crystal, symmetry, system, theory, remark, result
Fe7Al2, "P-3m1, trigonal", at 3 GPa, r2SCAN+rVV10, -, N(E) within ~0.2 eV of EF 0.490 states/eV per atom; spin polarisation in the vicinity of the Fermi level -37.39 %; maximum site-projected spin moment 2.604 Bohr magnetons
MgZrIrCo, F-43m, +3% biaxial strain in the (110) plane, HSE, -, N(E) within ~0.2 eV of EF 0.111 states/eV per atom; energy relative to the unstrained structure 27.41 meV per atom; half-trace of the in-plane stress tensor (compression negative) 9.047 GPa
ScNiCoIn, F-43m, -, rev-vdW-DF2+SOC, -, N(E) within ~0.2 eV of EF 0.635 states/eV per atom; maximum site-projected spin moment 0.749 Bohr magnetons; largest orbital moment magnitude on any atom 0.055 Bohr magnetons
VCo2, "Immm, orthorhombic", on the lattice of WCo2, GGA-PBEsol, -, N(E) within ~0.2 eV of EF 1.513 states/eV per atom; mean Fermi speed 2.308 10⁵ m/s; spin polarisation in the vicinity of the Fermi level -37.18 %; maximum site-projected spin moment 1.050 Bohr magnetons
La2AuZn, Pm, -, r2SCAN+SOC, -, N(E) within ~0.2 eV of EF 1.005 states/eV per atom; mean Fermi speed 2.645 10⁵ m/s
Hg2Al, "P21/m, monoclinic", -, LDA, -, N(E) within ~0.2 eV of EF 0.342 states/eV per atom
MoP2, "C2/m, monoclinic", at 3 GPa, LDA, -, N(E) within ~0.2 eV of EF 0.211 states/eV per atom
LaInAl, "P63/mmc, hexagonal", -, GGA-PBEsol, doubtful, N(E) within ~0.2 eV of EF 0.579 states/eV per atom; intraband plasma energy for polarisation parallel to the c axis 4.758 eV
B4N3As, "P3m1, trigonal", +2.4% biaxial strain in the (0001) plane, r²SCAN, -, N(E) within ~0.2 eV of EF 0.099 states/eV per atom; energy relative to the unstrained structure 9.989 meV per atom; half-trace of the in-plane stress tensor (compression negative) 9.963 GPa
epsilon-Au3In, -, at 9 GPa, rMS-RPBEl, -, N(E) within ~0.2 eV of EF 0.283 states/eV per atom
Rh2In3, "P-3m1, trigonal", at 8 GPa, r²SCAN, -, N(E) within ~0.2 eV of EF 0.580 states/eV per atom
SrRu2Ga3, P6/mmm, -, GGA-PBEsol, -, N(E) within ~0.2 eV of EF 0.782 states/eV per atom; Hill shear modulus 48.33 GPa; E_VRH 127.0 GPa; second-order elastic constant C11 151.9 GPa; second-order elastic constant C12 61.31 GPa; second-order elastic constant C13 106.8 GPa
Si5C3, "Amm2, orthorhombic", -, TM, -, N(E) within ~0.2 eV of EF 0.225 states/eV per atom
ordered Hf0.75Ti0.25Ir, "Imm2, orthorhombic", -, SCAN, -, N(E) within ~0.2 eV of EF 0.572 states/eV per atom
InGeGaTe3, I4mm, -1% biaxial strain in the (100) plane, r²SCAN, "doubtful: the average over energy may be far from the value at the Fermi level itself, and can even change the other way", N(E) within ~0.2 eV of EF 0.340 states/eV per atom
Ge2Pb7C, R3m, -, GGA-PBEsol, -, N(E) within ~0.2 eV of EF 0.270 states/eV per atom
Hf2V3Co, "R-3m, rhombohedral", "+2% uniaxial strain along [11-20], other dimensions held", optPBE-vdW, -, N(E) within ~0.2 eV of EF 0.862 states/eV per atom; energy relative to the unstrained structure 4.214 meV per atom; uniaxial normal stress (compression negative) 4.417 GPa
Au2CoSnS4, "I-42m, tetragonal", -, HSE, -, N(E) within ~0.2 eV of EF 0.378 states/eV per atom
Zr4Si2CN, "P-3m1, trigonal", -2.25% biaxial strain in the (0001) plane, LDA, -, N(E) within ~0.2 eV of EF 0.329 states/eV per atom; energy relative to the unstrained structure 13.74 meV per atom; half-trace of the in-plane stress tensor (compression negative) -6.648 GPa
LaPt2Al2B, P4/mmm, -, GGA-PBEsol, -, N(E) within ~0.2 eV of EF 0.578 states/eV per atom; Drude plasma energy ħω_p averaged over directions 4.516 eV; Drude ħω_p (ab-plane component) 5.080 eV; intraband plasma energy for polarisation parallel to the c axis 3.091 eV; orientationally averaged ρλ figure of merit 12.75 10⁻¹⁶ Ω m²; ab-plane ρ × λ 10.39 10⁻¹⁶ Ω m²
Cs2ZnF5, "P4/mmm, tetragonal", -, LDA, "doubtful: the average over energy may be far from the value at the Fermi level itself, and can even change the other way", N(E) within ~0.2 eV of EF 0.884 states/eV per atom
AgCuGa, "Cc, monoclinic", -, GGA-PBEsol, -, N(E) within ~0.2 eV of EF 0.286 states/eV per atom; Drude plasma energy ħω_p averaged over directions 7.488 eV; orientationally averaged ρλ figure of merit 9.405 10⁻¹⁶ Ω m²
CaNiSi2, "R3m, rhombohedral", -, WC, -, N(E) within ~0.2 eV of EF 0.377 states/eV per atom; mean Fermi speed 4.700 10⁵ m/s
La2RhCuC, "P4/mmm, tetragonal", on the lattice of La2RhAuC, r²SCAN, -, N(E) within ~0.2 eV of EF 0.413 states/eV per atom; Drude plasma energy ħω_p averaged over directions 3.847 eV; Drude ħω_p (ab-plane component) 3.641 eV; intraband plasma energy for polarisation parallel to the c axis 4.229 eV; orientationally averaged ρλ figure of merit 19.49 10⁻¹⁶ Ω m²; ab-plane ρ × λ 21.08 10⁻¹⁶ Ω m²
Hf2NbAu, "P4/mmm, tetragonal", -, WC, -, N(E) within ~0.2 eV of EF 0.936 states/eV per atom; mean Fermi speed 4.165 10⁵ m/s
AgZnIn, "F-43m, cubic", -, r²SCAN, -, N(E) within ~0.2 eV of EF 0.335 states/eV per atom; mean Fermi speed 13.02 10⁵ m/s; Drude plasma energy ħω_p averaged over directions 8.554 eV; orientationally averaged ρλ figure of merit 9.060 10⁻¹⁶ Ω m²
Cr2MoVN4, "P3m1, trigonal", +0.8% biaxial strain in the (0001) plane, LDA, -, N(E) within ~0.2 eV of EF 0.566 states/eV per atom
Ta2Mn, "I4/mmm, tetragonal", -, GGA-PBEsol, -, N(E) within ~0.2 eV of EF 0.397 states/eV per atom; mean Fermi speed 6.125 10⁵ m/s; Hill shear modulus 102.0 GPa; E_VRH 268.0 GPa; second-order elastic constant C11 422.8 GPa; second-order elastic constant C12 135.3 GPa
CdIr2Sn2, "P-3m1, trigonal", +1% biaxial strain in the (0001) plane, OFR2, -, N(E) within ~0.2 eV of EF 0.438 states/eV per atom; energy relative to the unstrained structure 1.848 meV per atom; half-trace of the in-plane stress tensor (compression negative) 1.969 GPa
TaW2Ru2, "I4/mmm, tetragonal", -, HSE, -, N(E) within ~0.2 eV of EF 0.697 states/eV per atom
Zr2CdN, Cmcm, -, GGA-PBEsol, -, N(E) within ~0.2 eV of EF 0.535 states/eV per atom
Mg2CoZn2Hg, "C2/m, monoclinic", -, r2SCAN+rVV10, -, N(E) within ~0.2 eV of EF 0.467 states/eV per atom